DFT results

At the DFT (r2SCAN) level, Hf(Si)-Li(i) in quartz (silica) in P3_221 (q = +1) shows a net atomic charge from Bader analysis for one Si atom 4.0 Å from the center of the defect of 3.22 e, a Si Bader charge averaged over 2 atoms located 4.1 Å from the center of the defect of 3.23 e and an O Bader charge averaged over 2 atoms located 5.1 Å from the center of the defect of -1.61 e. At the HSE06 ΔSCF on r2SCAN+rVV10 geometries level, a surface Hf atom (bonded to 6 O, and to O of the adsorbate; 1.1 Å below the adsorbate-free surface's top heavy atom; one of 3 alike) beside intact adsorbed W(CO)6 on bare monoclinic HfO2(-111) (coverage 0.76 per nm²) (remark: its lab check passed, but had no case like this; less sure for a transition metal in a compound) shows a Hf 4f7/2 core-level shift with respect to the substrate line of 0.21 eV.